First-principles data

AlN, Ge-Si pair (Ge(Al)–Si(Al)), charge -1, spin 1/2, about Cs symmetry, nucleus: Al with 4 N at 1.87 to 1.92 Å, 2.86 Å from the atom with the most spin, mean of 2 alike / hybrid DFT (HSE06) (remark: this charge is never the stable one; the isotropic part lacks core polarization) / smallest-magnitude principal value of the ²⁷Al hyperfine tensor: -0.30 MHz / principal ²⁷Al hyperfine coupling of second-largest magnitude: -9.66 MHz / largest-magnitude principal value of the ²⁷Al hyperfine tensor: -9.97 MHz
sapphire (Al₂O₃), C-C pair (C(O)–C(O)), charge +1, spin 1/2, about C1 symmetry, nucleus: Al with 5 O at 1.84 to 2.02 Å and 1 C at 2.10 Å, 3.0 Å from the atom with the most spin / hybrid DFT (HSE06) (remark: the isotropic part lacks core polarization) / smallest-magnitude principal value of the ²⁷Al hyperfine tensor: 151 MHz / principal ²⁷Al hyperfine coupling of second-largest magnitude: 151 MHz / largest-magnitude principal value of the ²⁷Al hyperfine tensor: 185 MHz